- amorphous indium zinc oxide with an atomic In:Zn ratio of 1:3, O atom (neighbours Zn at 1.88 Å (which has 3 O), Zn at 2.06 Å (4 O), Zn at 2.06 Å (4 O), In at 2.19 Å (6 O)), defect-free, melt-quenched sample 4: HSE06 ΔSCF on r2SCAN geometries (remark: not checked against measurements; a learned potential made the glass) XPS chemical shift ΔEb of the O 1s level relative to its mean in the defect-free film 0.17 eV
- amorphous InGaZnO4 (a-InGaZnO4), O atom (neighbours Zn at 2.04 Å (which has 4 O), In at 2.08 Å (4 O), In at 2.29 Å (6 O), In at 2.45 Å (5 O); 2.83 Å from the defect) at an O vacancy holding one H (charge +1; as H on metal; the missing O was bonded to 1 In and 2 Zn; nearest metals Zn at 2.0 Å, In at 2.1 Å, Zn at 2.3 Å, Ga at 2.8 Å and Ga at 3.0 Å): r2SCAN ΔSCF (remark: not checked against measurements; a learned potential made the glass; without the cell's charged background, about 0.2 eV higher per unit of positive charge) XPS chemical shift ΔEb of the O 1s level relative to its mean in the defect-free film -0.24 eV
- hydroxylated monoclinic HfO2(-111), with 2.3 terminal OH and 2.3 bridging OH per nm², O atom (in C9H17HfN2O3; bonded to O and C; one of 2 alike) of the adsorbed product of the step O-Hf(C5H5)(NMe2)2* + O3 → O-Hf(NMe2)2(C5H5O3)* (earlier: HfCp(NMe2)3 binds at O-H and loses NMe2 as HNMe2), coverage 0.76 per nm²: PBEsol ΔSCF on r2SCAN+rVV10 geometries (remark: not checked against measurements; the product may have lower forms; less sure, as electrons probably drifted into a level that the hole pulls down) chemical shift ΔEb of the oxygen 1s binding energy relative to oxygen bonded to oxygen in O3 vapour -3.32 eV
- amorphous SiO2 on β-Ga2O3(-201), O atom (bonded to 2 Si at 1.66 to 1.70 Å and 1 Ga at 2.12 Å; 1.5 Å into the amorphous SiO2 from the interface) in a stack: PBEsol ΔSCF on HSE06 geometries (remark: atoms' shifts narrowly missed their lab check; one small model of the interface; includes this model's interface dipole) ΔEB(O 1s) relative to the average inside β-Ga2O3 1.76 eV, initial-state part of the O 1s shift (relative to the mean line inside the β-Ga2O3) 0.87 eV, final-state (screening) part of the O 1s shift (relative to the mean line inside the β-Ga2O3) 0.89 eV
- amorphous HfO2 capacitor with TaN(001) electrodes, O atom (bonded to 1 Ta at 2.12 Å and 3 Hf at 2.17 to 2.22 Å; 2.0 Å into the amorphous HfO2 from the electrode's outer plane) in a stack: r2SCAN ΔSCF (remark: atoms' shifts narrowly missed their lab check; one small model of the interface; the shift's zero is unsure by a few tenths of an eV) EB − ⟨EB⟩ for O 1s (average taken in amorphous HfO2, 3–5.5 Å from the metal) 0.19 eV
- amorphous In-Ga-Zn-O (In:Ga:Zn = 1:3:6), O atom (neighbours Ga at 1.86 Å (which has 4 O), Ga at 1.98 Å (4 O), Zn at 2.06 Å (4 O), Zn at 2.08 Å (4 O); 3.01 Å from the defect) at an O vacancy (charge 0; the missing O was bonded to 2 Ga and 1 Zn; nearest metals Ga at 1.3 Å, Ga at 1.7 Å, Zn at 2.3 Å, Ga at 3.1 Å and Zn at 3.1 Å): HSE06 ΔSCF on r2SCAN geometries (remark: not checked against measurements; a learned potential made the glass) XPS chemical shift ΔEb of the O 1s level relative to its mean in the defect-free film 1.32 eV
- silanol-terminated SiO2 (α-cristobalite, (101) face) with 4.9 single ≡Si–OH sites per nm², O atom (bonded to C and Al; accepting an H bond from O; one of 2 alike) of intact adsorbed Al(OiPr)3, surface concentration Γ = 0.61 nm⁻²: HSE06 ΔSCF on r2SCAN+rVV10 geometries (remark: not checked against measurements) core-level O 1s binding-energy shift (relative to O bonded to C and Al in gaseous Al(OiPr)3) -0.42 eV
- Si4O5N2-on-silicon system with (001) substrate orientation, O atom (bonded to 2 Si at 1.61 to 1.62 Å with an angle of 148°; 3.0 Å from the defect's centre; 2.6 Å into the amorphous Si4O5N2 from the interface) at an N dangling bond (backed by two Si) with S in place of the N (charge 0; 4.8 Å into the amorphous Si4O5N2 from the interface) in a stack: HSE06 ΔSCF (remark: atoms' shifts narrowly missed their lab check; one small model of the interface) O 1s CLS vs. mean BE inside defect-free a-Si4O5N2 -0.26 eV
- HfO2/SiO2 on Si(001), O atom (bonded to 2 Si at 1.64 Å with an angle of 134°; 3.1 Å from the defect's centre; 0.8 Å into the amorphous SiO2 from the Si/SiO2 interface at the channel's upper face) at interstitial H (charge -1; 2.2 Å into the amorphous SiO2 from the Si/SiO2 interface at the channel's upper face) in a stack: PBEsol ΔSCF on HSE06 geometries (remark: atoms' shifts narrowly missed their lab check; one small model of the interface; includes a wider rearrangement of the stack) O 1s BE shift vs. the mean BE inside defect-free a-SiO2 on the channel's top surface -0.56 eV, initial-state part of the O 1s shift (relative to the mean line inside the amorphous SiO2 on the channel's upper face without the defect) 0.02 eV, final-state (screening) part of the O 1s shift (relative to the mean line inside the amorphous SiO2 on the channel's upper face without the defect) -0.58 eV
- clean Ir(111), O atom (bonded to C and Si, and to Ir of the surface) of intact adsorbed SiMe3(OMe), surface concentration Γ = 0.98 nm⁻²: r2SCAN ΔSCF on r2SCAN+rVV10 geometries (remark: not checked against measurements) core-level O 1s binding-energy shift (relative to O bonded to C and Si in gaseous SiMe3(OMe), after adding the adsorbate-free surface's work function) -0.12 eV, initial-state part of the O 1s shift (relative to O bonded to C and Si in gaseous SiMe3(OMe), after adding the adsorbate-free surface's work function) 2.53 eV, final-state (screening) part of the O 1s shift (relative to O bonded to C and Si in gaseous SiMe3(OMe), after adding the adsorbate-free surface's work function) -2.65 eV
- bare α-Al2O3(0001), O atom (bonded to C and Al, and to Al of the surface) of intact adsorbed AlMe2(OiPr), coverage 0.73 per nm²: r2SCAN ΔSCF on r2SCAN+rVV10 geometries (remark: not checked against measurements; at best metastable, as a reacted form is lower) BE(O 1s) − BE(O 1s of O bonded to C and Al in AlMe2(OiPr) gas) 0.62 eV, initial-state part of the O 1s shift (relative to O bonded to C and Al in gaseous AlMe2(OiPr)) 1.53 eV, final-state (screening) part of the O 1s shift (relative to O bonded to C and Al in gaseous AlMe2(OiPr)) -0.91 eV
- m-phase HfO2(010) film between TiN(001) contacts, O atom (bonded to 3 Hf at 2.06 to 2.25 Å and 1 La at 2.38 Å; bonded to the added La; 4.4 Å into the monoclinic HfO2(010) from the electrode's outer plane) at La on Hf's site (2.8 Å into the monoclinic HfO2(010) from the electrode's outer plane) in a stack: PBEsol ΔSCF on r2SCAN geometries (remark: atoms' shifts narrowly missed their lab check; one small model of the interface; the stack has a lower, rebuilt form) O 1s binding energy shift with respect to the same atom without the defect -0.34 eV, initial-state part of the defect-induced O 1s BE shift (same atom, with vs. without the defect) -0.33 eV, final-state relaxation contribution to the O 1s BE shift vs. the same atom with no defect -0.01 eV
- wurtzite ZnO, vacancy–Sn defect pair (V_Zn–Sn_Zn), charge 0, atom: O with 1 Sn at 1.93 Å and 2 Zn at 1.95 Å, 1.9 Å from the defect: r2SCAN ΔSCF (remark: such values missed their lab check) O 1s core-level shift relative to the perfect crystal 0.12 eV, initial-state contribution to the O 1s core-level shift relative to the perfect crystal 0.09 eV, final-state relaxation contribution to the O 1s BE shift from the perfect-lattice value 0.03 eV
- amorphous gallium zinc oxide with an atomic Ga:Zn ratio of 2:1, O atom (neighbours Ga at 1.84 Å (which has 4 O), Ga at 1.84 Å (3 O), Zn at 1.96 Å (4 O); 2.39 Å from the defect) at an O vacancy holding one H (charge -1; as H on metal; the missing O was bonded to 3 Ga; nearest metals Ga at 1.8 Å, Ga at 2.4 Å, Ga at 2.5 Å, Ga at 2.6 Å and Zn at 3.0 Å): LAK ΔSCF on r2SCAN geometries (remark: not checked against measurements; a learned potential made the glass; metals trap two of the electrons, and in HSE06 such forms are almost never as stable as charge +1; without the cell's charged background, about 0.2 eV higher per unit of positive charge) XPS chemical shift ΔEb of the O 1s level relative to its mean in the defect-free film -0.50 eV
- SiO2 on Si(110) (model 2), O atom (bonded to 2 Si at 1.64 Å with an angle of 128°; 3.6 Å from the defect's centre; 3.1 Å into the amorphous SiO2 from the interface) at a Si dangling bond (backed by three O) (charge 0; spin moment 1 μB; 3.5 Å into the amorphous SiO2 from the interface) in a stack: r2SCAN ΔSCF on HSE06 geometries (remark: atoms' shifts narrowly missed their lab check; one small model of the interface; the mean of any spin-split line) O 1s binding energy shift with respect to the same atom without the defect 0.01 eV
- amorphous In-Ga-Zn oxide (In:Ga:Zn = 1:3:2), O atom (of a hydroxyl; neighbours Ga at 1.97 Å (which has 4 O), Zn at 2.00 Å (4 O), Zn at 2.08 Å (4 O); H at 1.013 Å; 1.01 Å from the defect) at interstitial H (charge +1; as a hydroxyl; nearest metals Ga at 2.5 Å, Zn at 2.6 Å, Zn at 2.6 Å, Zn at 2.7 Å and Zn at 2.7 Å): HSE06 ΔSCF on r2SCAN geometries (remark: a learned potential made the glass; without the cell's charged background, about 0.2 eV higher per unit of positive charge) XPS chemical shift ΔEb of the O 1s level relative to its mean in the defect-free film 1.66 eV
- HfZrO4 in Pc, O–H defect pair (O_i–H_i), polar orthorhombic phase, Hf and Zr in alternate (001) planes, charge +1, on the O site with 2 Zr at 2.04 to 2.16 Å and 1 Hf at 2.13 Å, atom: O with 1 O at 1.45 Å, 2 Hf at 2.10 to 2.74 Å and 2 Zr at 2.18 to 2.75 Å, bonded to the defect's own O: PBEsol ΔSCF on r2SCAN geometries (remark: such values missed their lab check) O 1s BE shift referenced to the same crystallographic site in the pristine host 2.55 eV, O 1s core-level shift with respect to the site-averaged pristine bulk value 2.33 eV
- m-ZrO2, La substitutional on Zr (La_Zr), charge -1, atom: O with 2 Zr at 1.98 to 2.10 Å and 1 La at 2.27 Å, 2.3 Å from the defect: PBEsol ΔSCF on r2SCAN geometries (remark: such values missed their lab check) O 1s BE shift referenced to the same crystallographic site in the pristine host -0.46 eV, O 1s core-level shift with respect to the site-averaged pristine bulk value -0.69 eV
- HfO2 (monoclinic, (001) orientation) on SiO2 (amorphous), O atom (bonded to 1 Si at 1.57 Å and 1 Hf at 1.95 Å with an angle of 165°; 2.6 Å from the defect's centre; 0.7 Å into the amorphous SiO2 from the interface) at an O vacancy (charge -2; 1.8 Å into the monoclinic HfO2 from the interface) in a stack: HSE06 ΔSCF (remark: atoms' shifts narrowly missed their lab check; one small model of the interface; includes this model's interface dipole) ΔBE of O 1s (reference: mean line inside monoclinic HfO2, defect absent) -0.73 eV
- amorphous In-Ga-Zn-O (In:Ga:Zn = 2:2:1), O atom (of a hydroxyl; neighbours Ga at 1.88 Å (which has 4 O), Ga at 1.96 Å (4 O); H at 0.991 Å; 0.99 Å from the defect) at interstitial H (charge +1; as a hydroxyl; nearest metals Ga at 2.4 Å, Ga at 2.4 Å, In at 2.9 Å, In at 3.1 Å and Ga at 3.1 Å): LAK ΔSCF on r2SCAN geometries (remark: a learned potential made the glass; without the cell's charged background, about 0.2 eV higher per unit of positive charge) XPS chemical shift ΔEb of the O 1s level relative to its mean in the defect-free film 1.81 eV
- clean Mo(110), O atom (bonded to H, and to 3 Mo of the surface) of intact adsorbed OH, surface concentration Γ = 0.89 nm⁻²: r2SCAN ΔSCF on r2SCAN+rVV10 geometries (remark: not checked against measurements) O 1s binding energy shift relative to O bonded to 2 H in gas-phase H2O, with the work function of the adsorbate-free surface added -2.87 eV, initial-state contribution to ΔCEBE(O 1s) w.r.t. O bonded to 2 H in an isolated H2O molecule, with the work function φ of the adsorbate-free slab added 2.11 eV, core-hole relaxation component of the oxygen 1s binding energy shift relative to O bonded to 2 H in an isolated H2O molecule, vacuum-aligned by adding the work function of the adsorbate-free slab -4.98 eV
- Ru(0001) slab with an ordered (2×2) overlayer of O adatoms in threefold hcp positions (¼ monolayer), O atom (bonded to 3 Ru of the surface; one of 2 alike) of reacted RuO4 (split into O2Ru (on Ru) and 2 × O (on Ru)), surface concentration Γ = 0.99 nm⁻²: PBEsol ΔSCF on r2SCAN+rVV10 geometries (remark: not checked against measurements; other products may be lower) O 1s CLS vs. Ru-bonded O in gas-phase RuO4 (WF of the adsorbate-free surface added) -3.79 eV
- amorphous Al2O3 on an amorphous SiO2 substrate, O atom (bonded to 3 Al at 1.76 to 1.92 Å; 2.5 Å from the defect's centre; 3.7 Å into the amorphous Al2O3 from the interface) at interstitial H (charge -1; 5.4 Å into the amorphous Al2O3 from the interface) in a stack: HSE06 ΔSCF (remark: atoms' shifts narrowly missed their lab check; one small model of the interface; includes a wider rearrangement of the stack; atoms move off their sites) O 1s CLS vs. mean BE inside defect-free a-Al2O3 -0.85 eV
- amorphous In-Ga-Zn-O (In:Ga:Zn = 1:2:1), O atom (of a hydroxyl; neighbours Zn at 2.03 Å (which has 4 O), Zn at 2.05 Å (4 O), Zn at 2.17 Å (3 O); H at 0.966 Å; 0.97 Å from the defect) at an O vacancy holding two H (charge +2; as one H on metal and a hydroxyl; the missing O was bonded to 1 In, 2 Ga and 1 Zn; nearest metals Zn at 1.8 Å, In at 2.0 Å, Ga at 2.4 Å, Ga at 2.8 Å and Ga at 3.2 Å): LAK ΔSCF on r2SCAN geometries (remark: a learned potential made the glass; includes a lasting rearrangement of the glass; without the cell's charged background, about 0.2 eV higher per unit of positive charge) XPS chemical shift ΔEb of the O 1s level relative to its mean in the defect-free film 2.23 eV